{"formula": "rhombohedral Cd₂YSbO₆", "sg": "R3", "xc": "PBEsol", "frequency of the lowest Γ-point optical mode (negative values denote imaginary frequencies) [cm-1]": 86.56, "average ε∞": 4.667, "static refractive index n(0) averaged over directions": 2.160}
{"formula": "2H-AlCuO₂", "xc": "PBEsol", "frequency of the lowest Γ-point optical mode (negative values denote imaginary frequencies) [cm-1]": 74.59, "average lattice thermal conductivity at 300 K [W/m-K]": 61.37, "phonon thermal conductivity perpendicular to the c-axis at 300 K [W/m-K]": 53.74, "c-axis component of the lattice thermal conductivity tensor at 300 K [W/m-K]": 76.63, "lattice thermal conductivity (κxx + κyy + κzz)/3 at 300 K with one isotope per element [W/m-K]": 62.25, "expt.": "AlCuO2 (delafossite, R-3m): thermal conductivity 3.5 W/(m K) (298 K, bulk material)"}
{"formula": "rhombohedral Pb₄SSe₂Te", "sg": "R3m", "case": "at 6 GPa", "xc": "PET-OMAD-S (machine-learned potential)", "frequency of the lowest Γ-point optical mode (negative values denote imaginary frequencies) [cm-1]": 47.25}
{"formula": "monoclinic V₂MgS₆", "sg": "C2/m", "case": "ε_biax = +3% in the (001) plane, all other strains zero", "xc": "PBEsol", "frequency of the lowest Γ-point optical mode (negative values denote imaginary frequencies) [cm-1]": 66.00}
{"formula": "monoclinic Pb₄S₂SeTe", "sg": "Cm", "xc": "PBEsol", "frequency of the lowest Γ-point optical mode (negative values denote imaginary frequencies) [cm-1]": 16.55}
{"formula": "chalcopyrite CuGaS2", "sg": "I-42d", "case": "-1% uniaxial strain along [110]", "xc": "PET-OMat-S (machine-learned potential)", "frequency of the lowest Γ-point optical mode (negative values denote imaginary frequencies) [cm-1]": 76.01}
{"formula": "SbTaO4", "sg": "Cmc21", "xc": "PBEsol", "frequency of the lowest Γ-point optical mode (negative values denote imaginary frequencies) [cm-1]": 50.92, "average ε∞": 5.774, "static refractive index n(0) averaged over directions": 2.403, "expt.": "SbTaO4 (stibiotantalite, Pna21): refractive index 2.457 (at 589 nm, greatest principal value)"}
{"formula": "cubic Co₂TiGe", "sg": "Fm-3m", "case": "+1% isotropic strain within the (110) plane", "xc": "r2SCAN", "frequency of the lowest Γ-point optical mode (negative values denote imaginary frequencies) [cm-1]": 205.0}
{"formula": "rhombohedral Ru₂Mo₃Cr", "sg": "R-3m", "case": "+1.2% isotropic strain within the (11-20) plane", "xc": "MACE-MPA-0 (machine-learned potential)", "frequency of the lowest Γ-point optical mode (negative values denote imaginary frequencies) [cm-1]": 72.06}
{"formula": "cubic GaRh₇", "sg": "Fm-3m", "case": "constrained to the Co₇Ga lattice", "xc": "PBEsol", "frequency of the lowest Γ-point optical mode (negative values denote imaginary frequencies) [cm-1]": 166.7}
{"formula": "orthorhombic Cu₄TiAgPt₄", "sg": "Pmmm", "xc": "PET-OMat-S (machine-learned potential)", "frequency of the lowest Γ-point optical mode (negative values denote imaginary frequencies) [cm-1]": 37.89}
{"formula": "BaCuGa", "sg": "P-6m2", "xc": "HISS", "frequency of the lowest Γ-point optical mode (negative values denote imaginary frequencies) [cm-1]": 91.11}